Calculated properties

Compound & Case & Functional & Remark & Difference between the numbers of majority- and minority-spin electrons at 1.2 Å & Difference between the numbers of majority- and minority-spin electrons at 1.3 Å & Difference between the numbers of majority- and minority-spin electrons at 1.4 Å \\
\hline
isolated system of one neutral germanium atom and one neutral gold atom & most stable electronic state found within the spin-unrestricted approach & scalar-relativistic Hartree-Fock & unlike r2SCAN's & 3 & 3 & 3 \\